1. alpha-Cu(H₂PO₂)₂: r2SCAN+rVV10 in-plane hole effective mass 5.0 mₑ, hole density-of-states effective mass 9.8 mₑ, effective density of states in the valence band at 300 K 7.7e+20 per cm³, separation of the two highest valence bands in the VBM spin channel 0.00 eV, absolute energy difference between the majority- and minority-spin VBMs 0.03 eV
2. RbDy2CuS4 [Cmcm]: r2SCAN shifted to the HSE06 gap refractive index n along [100] at λ = 589 nm 2.52, n (E ∥ b, λ = 589 nm) 2.43, refractive index at 589 nm for light polarized along c 2.58
3. Hg7P4Br6 [P21/c]: HSE06 calculated VBM–CBM gap 2.41 eV
4. Pd₈BiSb₂ [P1̄]: r²SCAN electric field gradient (EFG) V_zz at bismuth nuclei 40.5 ×10²¹ V/m², η of the EFG at Bi 0.91, size of the Bi NMR quadrupolar coupling C_Q 413 MHz, max. NQR freq. (Bi) 64.0 MHz, electric field gradient (EFG) V_zz at antimony nuclei -9.67 ×10²¹ V/m², η of the EFG at Sb 0.65
5. Fr₃CrF₇ [Pbam]: r2SCAN+U magnetization M 0.18 μB per atom
6. BaCaTiF₇ [P2₁/c]: r2SCAN+U size of the Ca NMR quadrupolar coupling C_Q 1.97 MHz, max. NQR freq. (Ca) 0.414 MHz, electric field gradient (EFG) V_zz at titanium nuclei 5.92 ×10²¹ V/m², η of the EFG at Ti 0.35, size of the Ti NMR quadrupolar coupling C_Q 35.3 MHz, max. NQR freq. (Ti) 7.48 MHz
7. Ba₂CrPaS₆ [P2₁/c]: r²SCAN asymptotic Curie temperature -88 K
8. Mg4RhGa [C2/c]: r²SCAN reflectivity (450 nm) 66 %, reflectivity (550 nm) 71 %, reflectivity (633 nm) 72 %, reflectivity (650 nm) 72 %
9. Zr₂IrZn₁₆ [R3m]: r²SCAN Drude plasma frequency 2.98 eV, Fermi velocity v_F (rms) 4.57 ×10⁵ m/s, product of resistivity and mean free path 27.5 ×10⁻¹⁶ Ω m², lowest Drude plasma frequency 2.48 eV, ħω_p (max) 3.21 eV, ρλ product along the best axis 24.0 ×10⁻¹⁶ Ω m²
10. Sc3Zr8 [C2/m]: r²SCAN interband contribution to ε_2 at 3 eV 15, interband contribution to ε_2 at 5 eV 6.2
11. BaSrIr₂Si₂ [P4mm]: r2SCAN+rVV10 ρλ product along the least favorable axis 30.4 ×10⁻¹⁶ Ω m²
12. C₁₂H₁₂N₁₀O₁₀S₂Zn [P1̄]: r2SCAN+rVV10 mean Zn Bader volume 9.1 Å3, mean C Bader volume 10.1 Å3, mean O Bader volume 16.4 Å3, mean N Bader volume 11.0 Å3, mean H Bader volume 5.2 Å3, mean S Bader volume 4.5 Å3
13. Co2ZnAl [P4/mmm]: r²SCAN density of states at the Fermi level 0.54 per eV per atom
14. SmCoGa5 [P4/mmm]: r²SCAN 400–700 nm absorption cross section per volume of a sphere in water in the small-particle limit 9.5 μm²/μm³, 700–1350 nm absorption cross section per volume of a sphere in water in the small-particle limit 5.1 μm²/μm³
15. SrAu₄In [F4̄3m]: r²SCAN Drude plasma frequency 4.94 eV, Fermi velocity v_F (rms) 6.12 ×10⁵ m/s, product of resistivity and mean free path 13.4 ×10⁻¹⁶ Ω m²
16. Th₇Fe₃ [P6₃mc]: r²SCAN logarithmic volume derivative of the magnetic moment 9.39, bulk modulus of elasticity 59.4 GPa